delafossite CuInO2 (R-3m) was studied in WC, where its lowest optical-branch frequency at the BZ center (negative for an imaginary mode) equals 116.8 cm^-1.